When the (11-20) surface of B4P2AsSb in R3m (8.4 Å film) is calculated with r2SCAN, the surface energy is 1.4 J/m². We ran LDA on the (110) surface of BaSrTe2 in P4/mmm (13.6 Å film) (remark: doubtful: it includes the strain energy of another functional's geometry) and found that its surface energy is 0.4 J/m². We ran EAM (force field) on the Zr2AuAg(100) surface in No. 139 (8.5 Å film) and found that its surface energy is 1.3 J/m². We ran PBEsol on the Heusler DyPd2Sn(110) surface (9.5 Å film) and found that its surface energy is 0.9 J/m². We ran EAM (force field) on the Ta6W5Al(001) surface in No. 71 (20.5 Å film) and found that its surface energy is 2.3 J/m². We ran PET-OMat-S (machine-learned potential) on the Ti3Co2Au3(10-10) surface in No. 189 (11.8 Å film) and found that its surface energy is 2.1 J/m². When the (110) surface of LaTaO4 in Cmc21 (3.8 Å film) is calculated with PBEsol, the surface energy is 0.8 J/m². We ran HSE06 on the Hf2TiNbN4(11-20) surface in No. 160 (6.2 Å film) (remark: doubtful: it includes the strain energy of another functional's geometry) and found that its surface energy is 2.6 J/m². When the Hf2Rh2In(100) surface in No. 127 (3.8 Å film) is calculated with r2SCAN, the surface energy is 1.9 J/m². When the Sc3Ru2Ni(110) surface in No. 123 (6.7 Å film) is calculated with SevenNet-0 (machine-learned potential), the surface energy is 1.5 J/m². When the Ru2IrSi3(110) surface in No. 123 (8.3 Å film) is calculated with HSE06 (remark: doubtful: it includes the strain energy of another functional's geometry), the surface energy is 1.0 J/m². When the SrPd2P4(100) surface in No. 139 (13.8 Å film) is calculated with HSE06 (remark: doubtful: it includes the strain energy of another functional's geometry), the surface energy is 0.5 J/m². We ran PET-OMat-S (machine-learned potential) on the Fe2Pt3(100) surface in No. 43 (9.2 Å film) and found that its surface energy is 1.4 J/m². When the Fr2NbBr6(110) surface in No. 225 (15.2 Å film) is calculated with PBEsol, the surface energy is 0.1 J/m². We ran r2SCAN on the LiSrAs(010) surface in No. 62 (4.5 Å film) and found that its surface energy is 0.8 J/m². We ran SG4 on the Hf2NiGe2(010) surface in No. 12 (7.8 Å film) (remark: doubtful: it includes the strain energy of another functional's geometry) and found that its surface energy is 2.4 J/m². When the Sr2NiCuP2(11-20) surface in No. 187 (7.9 Å film) is calculated with r2SCAN, the surface energy is 1.1 J/m². When the (100) surface of SrRuGe3 in I4mm (6.6 Å film) is calculated with MACE-MPA-0 (machine-learned potential), the surface energy is 0.8 J/m². When the Ba8Au2P(010) surface in No. 12 (9.9 Å film) is calculated with HSE06 (remark: doubtful: it includes the strain energy of another functional's geometry), the surface energy is 0.3 J/m². When the Cd3SSeTe(010) surface in No. 9 (3.8 Å film) is calculated with HSE06, the surface energy is 0.2 J/m². When the (010) surface of HfO2 in Pmn21 (10.2 Å film) is calculated with HSE06, the surface energy is 0.9 J/m². We ran r2SCAN on the InGa2As2Sb(010) surface in No. 8 (6.3 Å film) and found that its surface energy is 0.6 J/m². When the (010) surface of Sr2PdAuIn4 in Amm2 (11.4 Å film) is calculated with rev-vdW-DF2 (remark: doubtful: it includes the strain energy of another functional's geometry), the surface energy is 0.9 J/m². When the Au2Ag(001) surface in No. 139 (6.1 Å film) is calculated with r²SCAN+SOC, the surface energy is 1.0 J/m².